F-terminated α-cristobalite SiO2(101) (4.9 F nm⁻²), etch step (*O)2SiF2 + CF2(g) → (*O)SiF2-CF2-*O (CF2 inserting into the Si-O back bond; once the site has reacted with 1 HF), simulation box with 1.63 nm² in-plane area by transition-state theory on HSE06-D3(BJ)//r2SCAN+rVV10 with a ωB97M-V cluster correction (remark: r2SCAN+rVV10 missed its lab check on barriers) => log₁₀[r(1 Torr, 25 °C)/s⁻¹] for reaction from the gas phase (r per free site) -10.2, log₁₀[r(1 Torr, 250 °C)/s⁻¹] for reaction from the gas phase (r per free site) -5.5, log₁₀[r(1 Torr, 600 °C)/s⁻¹] for reaction from the gas phase (r per free site) -2.9, log10 of the rate constant in s⁻¹ for reaction from the adsorbed state at 25 °C -2.4, log10 of the rate constant in s⁻¹ for reaction from the adsorbed state at 250 °C 3.1
Si(111), with one H on each top Si atom, etch step (*Si)SiH2(OH) + HF(g) → *SiH + SiH2F(OH)(g) (HF breaking the last Si-Si back bond), 1.15 nm² cell by transition-state theory on rev-vdW-DF2//r2SCAN+rVV10 (remark: r2SCAN+rVV10 missed its lab check on barriers) => log10 of the rate of passing over the activation barrier in s⁻¹ per available site, gas reactant at 1 Torr, 25 °C -15.2, log10 of the rate of passing over the activation barrier in s⁻¹ per available site, gas reactant at 1 Torr, 250 °C -7.6, log10 of the rate of passing over the activation barrier in s⁻¹ per available site, gas reactant at 1 Torr, 600 °C -3.5, log10 of the rate constant (s⁻¹) from the adsorbed state at 25 °C -11.4, log10 of the rate constant (s⁻¹) from the adsorbed state at 250 °C -1.4, log10 of the rate constant (s⁻¹) from the adsorbed state at 600 °C 3.9
Si(110) with H termination away from the reaction site, reaction GeH4(g) → GeH3* + H* (dissociative adsorption) at two bonded surface atoms (bare Ge and bare Ge), slab model with a 1.25 nm² lateral cell by transition-state theory on RPBE//r2SCAN+rVV10 (remark: r2SCAN+rVV10 missed its lab check on barriers) => log10 of the gas-surface reaction rate in s⁻¹ per free site at a reactant gas pressure of 1 Torr and 400 °C -4.7, log10 of the gas-surface reaction rate in s⁻¹ per free site at a reactant gas pressure of 1 Torr and 600 °C -2.9, log10 of the gas-surface reaction rate in s⁻¹ per free site at a reactant gas pressure of 1 Torr and 800 °C -1.7, log10 of the gas-surface reaction rate in s⁻¹ per free site at a reactant gas pressure of 1 Torr and 1000 °C -0.8